DFT results

[ωB97M-V/C-PCM//B3LYP-D4] HF2⁻-induced Ge–Ge cleavage of GeH2(OH)-GeH3 in water (cluster model for Ge), 3 additional explicit H₂O, etchant at 1 mol L⁻¹, alternative pathway (associative) rather than the lowest found (remark: this method missed its lab check; ωB97M-V's barriers for Ge and SiGe are far above those from measured etch rates): ΔG‡ at 25 °C (maximum rise in G from the reactants or any prior minimum) = 123.4 kJ/mol
[ωB97M-V/C-PCM//B3LYP-D4] the aqueous cleavage of the Si-H bond of Si(GeH3)2F-H (a cluster model of SiGe) by water, 3 further explicit waters, in pure water, associative path (remark: this method missed its lab check): ΔG‡ at 25 °C (maximum rise in G from the reactants or any prior minimum) = 84.2 kJ/mol, common logarithm of the transition-state theory (TST) rate per bond per second in pure water at 25 °C = -2.0
[PBE0-D3(BJ)/SMD//B3LYP-D4] cleavage of the Y–O bond by aqueous OH⁻ in the Y(OH)2(H2O)-OY(OH)2(H2O) cluster model of Y2O3, explicit solvation by 3 extra waters, 1 molar etchant, hydrolytic mechanism (remark: this method missed its lab check; the metal has fewer neighbors than in many solids, so may react far more easily than its film; the metal may hold too few waters; ωB97M-V's barriers on metals are below measured ones; forms with a further bridge, which can be much lower, were left out): ΔG‡ at 25 °C (maximum rise in G from the reactants or any prior minimum) = 26.4 kJ/mol, per-bond log10 TST rate (rate in s⁻¹) for 1 M etchant at T = 25 °C = 8.2
[ωB97M-V/C-PCM//B3LYP-D4] aqueous-phase scission of the tin–oxygen bond in Sn(OH)3-OSn(OH)3 (a molecular model for SnO2) by the F⁻ ion, no further explicit waters, etchant at 1 mol/L, a path on which the metal first binds the new group (remark: this method missed its lab check; the metal has fewer neighbors than in many solids, so may react far more easily than its film; the metal may hold too few waters; with so few waters the separated reactants lie too high, so the etchant seems too reactive; ωB97M-V's barriers on metals are below measured ones; forms with a further bridge, which can be much lower, were left out): ΔG‡ at 25 °C (maximum rise in G from the reactants or any prior minimum) = 119.2 kJ/mol, per-bond log10 TST rate (rate in s⁻¹) for 1 M etchant at T = 25 °C = -8.1
[LC-ωPBE-D3(BJ)/SMD//B3LYP-D4] the aqueous cleavage of the Hf-O bond of Hf(OH)3-OHf(OH)3 (a cluster model of HfO2) by Cl⁻, 3 further explicit waters, etchant at 1 mol/L, a path on which the metal first binds the new group (remark: this method missed its lab check; the metal has fewer neighbors than in many solids, so may react far more easily than its film; the metal may hold too few waters; ωB97M-V's barriers on metals are below measured ones; forms with a further bridge, which can be much lower, were left out): ΔG‡ at 25 °C (maximum rise in G from the reactants or any prior minimum) = 64.7 kJ/mol, per-bond log10 TST rate (rate in s⁻¹) for 1 M etchant at T = 25 °C = 1.5
[PBE0-D3(BJ)/SMD//B3LYP-D4] the aqueous cleavage of the Si-N bond of Si(NH2)2F-NHSiH3 (a cluster model of silicon nitride) by NH2OH (by its O), 3 further explicit waters, etchant at 1 mol/L, an alternative to the lowest path found, associative path (remark: this method missed its lab check; ωB97M-V's Si-N barriers are far below those from measured etch rates): ΔG‡ at 25 °C (maximum rise in G from the reactants or any prior minimum) = 60.8 kJ/mol
[PBE0-D3(BJ)/SMD//B3LYP-D4] cleavage of the Si–O bond by aqueous OH⁻ in the Si(OH)F2-OSiH3 cluster model of SiO2, 3 additional explicit H₂O, etchant at 1 mol L⁻¹, alternative pathway (associative) rather than the lowest found (remark: this method missed its lab check): ΔG‡ at 25 °C (maximum rise in G from the reactants or any prior minimum) = 57.9 kJ/mol
[ωB97M-V/SMD//B3LYP-D4] aqueous cleavage of the Si-O bond of C6H18O3Si3 (SMILES C[Si]1(C)O[Si](C)(C)[O:2][Si:1](C)(C)O1, between its mapped atoms) by water, associative reaction in pure water with 3 more waters included explicitly, alternative to the lowest route found (remark: this method missed its lab check): ΔG‡ at 25 °C (maximum rise in G from the reactants or any prior minimum) = 149.3 kJ/mol
[PBE0-D3(BJ)/SMD//B3LYP-D4] HF2⁻-induced splitting of the Ge–N bond in the oxidized germanium nitride surface model Ge(OH)3-NHGe(OH)3 under aqueous conditions, 1 M etchant, 3 more waters treated explicitly, associative channel (remark: this method missed its lab check): ΔG‡ at 25 °C (maximum rise in G from the reactants or any prior minimum) = 27.4 kJ/mol, per-bond log10 TST rate (rate in s⁻¹) for 1 M etchant at T = 25 °C = 8.0
[ωB97M-V/C-PCM//B3LYP-D4] aqueous cleavage of the B-O bond of [B(OH)F2-OSiH3]⁻ (a cluster model of borosilicate glass) by F⁻, adduct-free direct alternative to the lowest reaction path identified, at 1 M etchant with 3 more explicit waters (remark: this method missed its lab check; continuum solvation is poor at so high a charge): ΔG‡ at 25 °C (maximum rise in G from the reactants or any prior minimum) = 162.9 kJ/mol
[ωB97M-V/SMD//B3LYP-D4] the aqueous cleavage of the Si-Si bond of Si(OH)3-SiH3 (a cluster model of silicon) by OH⁻, 4 further explicit waters, etchant at 1 mol/L, associative path (remark: this method missed its lab check): ΔG‡ at 25 °C (maximum rise in G from the reactants or any prior minimum) = 52.4 kJ/mol, per-bond log10 TST rate (rate in s⁻¹) for 1 M etchant at T = 25 °C = 3.6, Eyring log(k2/M⁻¹ s⁻¹) per bond at 25 °C and infinite dilution = 7.5
[PBE0-D3(BJ)/SMD//B3LYP-D4] cleavage of the Si–O bond of Si(OH)2F-OH by F⁻ in water, 3 additional explicit H₂O, etchant at 1 mol L⁻¹, alternative pathway (associative) rather than the lowest found (remark: this method missed its lab check): ΔG‡ at 25 °C (maximum rise in G from the reactants or any prior minimum) = 76.5 kJ/mol
[r²SCAN-D4/SMD//B3LYP-D4] aqueous oxidation of the Si-Si bond of SiH(OSiH3)2-SiH3 (a cluster model of silicon's native oxide) by peracetic acid, extra explicit H2O: 3, etchant: 1 mol/L, reaction type: multistep oxidation (remark: this method missed its lab check): ΔG‡ at 25 °C (maximum rise in G from the reactants or any prior minimum) = 52.7 kJ/mol, per-bond log10 TST rate (rate in s⁻¹) for 1 M etchant at T = 25 °C = 3.6
[ωB97M-V/SMD//B3LYP-D4] aqueous cleavage of the Si-N bond of SiF3-NHSiH3 (a cluster model of silicon nitride) by water (helped by acetic acid), 1 M etchant, 3 more waters treated explicitly, associative channel (remark: this method missed its lab check; ωB97M-V's Si-N barriers are far below those from measured etch rates): ΔG‡ at 25 °C (maximum rise in G from the reactants or any prior minimum) = 24.9 kJ/mol, per-bond log10 TST rate (rate in s⁻¹) for 1 M etchant at T = 25 °C = 8.4, Eyring log(k2/M⁻¹ s⁻¹) per bond at 25 °C and infinite dilution = 8.4
[DLPNO-CCSD(T)/CBS//B3LYP-D4 plus ωB97M-V/SMD solvation] hydrolytic cleavage of the gallium–phosphorus bond of the GaP model compound Ga(OH)2(H2O)-PH2 by H2O in an aqueous medium, 1 further explicit water, in pure water, hydrolysis (remark: this method missed its lab check; the metal has fewer neighbors than in many solids, so may react far more easily than its film; the metal may hold too few waters; ωB97M-V's barriers on metals are below measured ones): ΔG‡ at 25 °C (maximum rise in G from the reactants or any prior minimum) = 81.2 kJ/mol, common logarithm of the transition-state theory (TST) rate per bond per second in pure water at 25 °C = -1.4
[LC-ωPBE-D3(BJ)/SMD//B3LYP-D4] the aqueous oxidation of the In-Sb bond of InCl2(H2O)-SbH2 (a cluster model of InSb) by Br2, 3 further explicit waters, etchant at 1 mol/L, one-step oxidation (remark: this method missed its lab check; rough, as its top isn't a saddle; B3LYP-D4 and ωB97M-V disagree, so the saddle may be misplaced; the metal has fewer neighbors than in many solids, so may react far more easily than its film; the metal may hold too few waters; ωB97M-V's barriers on metals are below measured ones): ΔG‡ at 25 °C (maximum rise in G from the reactants or any prior minimum) = 46.6 kJ/mol, per-bond log10 TST rate (rate in s⁻¹) for 1 M etchant at T = 25 °C = 4.6
[r²SCAN-D4/SMD//B3LYP-D4] cleavage of the Al–O bond by HF in water for the Al(OH)F(H2O)-OAl(OH)2(H2O) cluster model of Al2O3, 3 additional explicit water molecules, 1 M etchant, pathway in which the metal first binds the incoming group (remark: this method missed its lab check; the metal has fewer neighbors than in many solids, so may react far more easily than its film; the metal may hold too few waters; ωB97M-V's barriers on metals are below measured ones; forms with a further bridge, which can be much lower, were left out): ΔG‡ at 25 °C (maximum rise in G from the reactants or any prior minimum) = 60.1 kJ/mol, per-bond log10 TST rate (rate in s⁻¹) for 1 M etchant at T = 25 °C = 2.3
[PBE0-D3(BJ)/SMD//B3LYP-D4] aqueous cleavage of the Ga-O bond of Ga(OH)2(H2O)-OSn(OH)3 (a cluster model of an oxide of In, Ga, Zn or Sn, such as IGZO or ITO) by H2O2 (keeping its O-O bond), 3 additional explicit water molecules, 1 M etchant, pathway in which the metal first binds the incoming group (remark: this method missed its lab check; the metal has fewer neighbors than in many solids, so may react far more easily than its film; the metal may hold too few waters; ωB97M-V's barriers on metals are below measured ones; forms with a further bridge, which can be much lower, were left out): ΔG‡ at 25 °C (maximum rise in G from the reactants or any prior minimum) = 57.1 kJ/mol, per-bond log10 TST rate (rate in s⁻¹) for 1 M etchant at T = 25 °C = 2.8
[PBE0-D3(BJ)/SMD//B3LYP-D4] Si–Si bond rupture on H₂O attack in aqueous medium (silicon represented by the cluster Si(SiH3)2(OH)–SiH3), 1 further explicit water, in pure water, direct path with no adduct (remark: this method missed its lab check): ΔG‡ at 25 °C (maximum rise in G from the reactants or any prior minimum) = 129.6 kJ/mol, common logarithm of the transition-state theory (TST) rate per bond per second in pure water at 25 °C = -9.9
[ωB97M-V/SMD//B3LYP-D4] hydrolytic cleavage of the indium–oxygen bond of the In2O3 model compound In(OH)2(H2O)-OIn(OH)2(H2O) by H2O in an aqueous medium, hydrolytic cleavage in neat water with 3 additional explicit waters (remark: this method missed its lab check; the metal has fewer neighbors than in many solids, so may react far more easily than its film; the metal may hold too few waters; ωB97M-V's barriers on metals are below measured ones; forms with a further bridge, which can be much lower, were left out): ΔG‡ at 25 °C (maximum rise in G from the reactants or any prior minimum) = 41.7 kJ/mol, common logarithm of the transition-state theory (TST) rate per bond per second in pure water at 25 °C = 5.5
[ωB97M-V/SMD//B3LYP-D4] aqueous oxidation of the Si-Si bond of SiF-Si across the dimer of a nine-atom cage cut from Si(100) and capped with H (a cluster model of silicon) by HO2⁻, extra explicit H2O: 3, etchant: 1 mol/L, reaction type: multistep oxidation (remark: this method missed its lab check): free energy of activation ΔG_act (25 °C, max. rise from reactants or any prior minimum, even off-path) = 53.0 kJ/mol, per-bond log10 TST rate (rate in s⁻¹) for 1 M etchant at T = 25 °C = 3.5, Eyring log(k2/M⁻¹ s⁻¹) per bond at 25 °C and infinite dilution = 6.3
[r²SCAN-D4/SMD//B3LYP-D4] the aqueous cleavage of the Si-O bond of Si(CH3)3-OSiH3 (a cluster model of a low-k organosilicate) by HO2⁻ (keeping its O-O bond), 3 further explicit waters, etchant at 1 mol/L, associative path (remark: this method missed its lab check): ΔG‡ at 25 °C (maximum rise in G from the reactants or any prior minimum) = 62.5 kJ/mol, per-bond log10 TST rate (rate in s⁻¹) for 1 M etchant at T = 25 °C = 1.8
[LC-ωPBE-D3(BJ)/SMD//B3LYP-D4] the aqueous cleavage of the Mo-O bond of MoO2(OH)-OMoO2OH (a cluster model of MoO3) by Cl⁻, 3 further explicit waters, etchant at 1 mol/L, a path on which the metal first binds the new group (remark: this method missed its lab check; the metal has fewer neighbors than in many solids, so may react far more easily than its film; the metal may hold too few waters; ωB97M-V's barriers on metals are below measured ones; forms with a further bridge, which can be much lower, were left out): ΔG‡ at 25 °C (maximum rise in G from the reactants or any prior minimum) = 35.0 kJ/mol, per-bond log10 TST rate (rate in s⁻¹) for 1 M etchant at T = 25 °C = 6.7
[r²SCAN-D4/SMD//B3LYP-D4] the aqueous cleavage of the Zn-O bond of Zn(OH)(H2O)2-OGa(OH)2(H2O) (a cluster model of an oxide of In, Ga, Zn or Sn, such as IGZO or ITO) by oxalic acid, 3 further explicit waters, etchant at 1 mol/L, a path on which the metal first binds the new group (remark: this method missed its lab check; the metal has fewer neighbors than in many solids, so may react far more easily than its film; the metal may hold too few waters; ωB97M-V's barriers on metals are below measured ones; forms with a further bridge, which can be much lower, were left out): ΔG‡ at 25 °C (maximum rise in G from the reactants or any prior minimum) = 26.9 kJ/mol, per-bond log10 TST rate (rate in s⁻¹) for 1 M etchant at T = 25 °C = 8.1